HSE06+BSE run on W2AlInO8 (P-3m1) finished: Eb (lowest direct exciton) = 0.864 eV, first bright exciton energy EX = 3.541 eV, real part of the complex refractive index at 589 nm with excitonic effects = 2.050
HSE06+BSE run on KCdFBr2 (No. 11) finished: Eb (lowest direct exciton) = 0.882 eV, real part of the complex refractive index at 589 nm with excitonic effects = 1.891